| Crystal | Case | Method | Remark | Entropy change of the reaction at 298 K and 1 bar [J/(mol K)] | Vibrational zero-point term in ΔrH [kJ/mol] |
|---|---|---|---|---|---|
| gas-phase formation of NbBr4Cl and SiBrCl3 from NbBr5 and SiCl4 via ligand exchange | - | ωB97X-D3(BJ) | - | 18.8 | -0.2 |
| gas-phase protolysis TiCpCl3 + CH3OH → Ti(CH3O)Cl3 + CpH | - | ωB97X-D3(BJ) | - | 15.9 | -5.5 |
| protolytic elimination of HCl from RuHCl3 + H2 to form RuH2Cl2 in the gas phase | - | ωB97X-D3(BJ) | a ground state's spin is unsure | 37.5 | 5.0 |
| gas-phase formation of MoHI3 and SiHCl2I from MoI4 and SiH2Cl2 via ligand exchange | - | ωB97X-D3(BJ) | - | 29.8 | -3.7 |
| gas-phase formation of TiH(CH3)Cl2 and SiCl(CH3)3 from Ti(CH3)Cl3 and SiH(CH3)3 via ligand exchange | - | ωB97X-D3(BJ) | - | 16.4 | -6.3 |
| insertion channel of the gas-phase SiF2 + RuCl2(CO)3 reaction leading to Ru(SiClF2)Cl(CO)3 | - | ωB97X-D3(BJ) | - | -177.2 | 7.6 |
| gas-phase protolysis Pt(CH3O)(CH3)(cod) + CH3OH → Pt(CH3O)2(cod) + CH4 | cod: 1,5-cyclooctadiene | ωB97X-D3(BJ) | - | -33.0 | -2.4 |
| gas-phase ligand exchange In(CH3)3 + Al(N(CH3)2)3 → In(N(CH3)2)(CH3)2 + Al(N(CH3)2)2(CH3) | - | ωB97X-D3(BJ) | - | 5.9 | 0.5 |
| the gas-phase silylation Ti(CH3)2Cp2 + SiH4 → Ti(SiH3)(CH3)2Cp + CpH | - | ωB97X-D3(BJ) | - | 86.1 | -9.9 |
| gas-phase reaction Al(CH3CH(CH3)O)(CH3)2 + B(OH)(OSiH3)2 → Al(OB(OSiH3)2)(CH3)2 + CH3CH(CH3)OH | second reactant: a molecular model of boron's hydroxyl; surface modeled: silica | ωB97X-D3(BJ) | the new group bends back onto the metal, which a surface may not allow | -22.3 | -0.1 |
| Pt(CH3)2(cod)(g) + SiCl4(g) → Pt(CH3)(cod)Cl(g) + SiCl3CH3(g) | cod: 1,5-cyclooctadiene | ωB97X-D3(BJ) | - | 17.5 | 2.1 |
| protolytic elimination of HCl from SnH2Cl2 + H2 to form SnH3Cl in the gas phase | - | ωB97X-D3(BJ) | - | 18.6 | 5.3 |